Task: estimate the HSE06-D3(BJ)//r²SCAN+rVV10 with a ωB97M-V cluster correction result for the reaction O-SiHCl2* + H2O2 → O-SiHCl(OOH)* + HCl (co-reactant's ligand exchange; following O-H* + SiHCl3 → O-SiHCl2* + HCl; the grafted Si is bonded to one O of the surface) on hydroxylated α-cristobalite SiO$_{2}$(101) (single silanols, 4.9 OH/nm²) (simulation cell of area 1.63 nm²) (remark: r2SCAN+rVV10 missed its lab check on barriers; a higher saddle may lie on the way).
Answer: activation barrier (from the adsorbed state) 0.68 eV, transition-state energy (relative to the separated reactants) 0.08 eV and reverse barrier (from the adsorbed products) 0.52 eV

Q: What does RPBE//r²SCAN+rVV10 give for the etch step (*Si)SiBr3 + HBr(g) → *SiH + SiBr4(g) (HBr breaking the last Si-Si back bond; once the site has reacted with 2 HBr) on H-terminated Si(111) (one H per surface Si atom) (in-plane cell area of 1.15 nm²) (remark: r2SCAN+rVV10 missed its lab check on barriers)?
A: The activation barrier (from the adsorbed state) is 0.79 eV, the transition-state energy (relative to the separated reactants) is 0.83 eV and the overall barrier (largest rise from any state to a later one, desorption included) is 0.83 eV.